First-principles data

the study of a defect in DD-RSH-CAM (with r2SCAN+rVV10's lattice and size correction) run on beta-thallium tellurite, interstitial hydrogen atom finished: DD-RSH-CAM acceptor transition level of the defect relative to the valence band maximum = 3.09 eV, deepest defect level from the nearest band edge (DD-RSH-CAM) = 0.55 eV, EC − ED of interstitial hydrogen (DD-RSH-CAM) = 0.55 eV, E_f(H_i⁺) at the VBM (DD-RSH-CAM, relative to H₂ gas) = -1.73 eV
the study of a defect in DD-RSH-CAM (with r2SCAN's lattice and size correction) run on wurtzite AlN [P63mc], Mg on Al's site finished: DD-RSH-CAM acceptor transition level of the defect relative to the valence band maximum = 1.36 eV, deepest defect level from the nearest band edge (DD-RSH-CAM) = 1.36 eV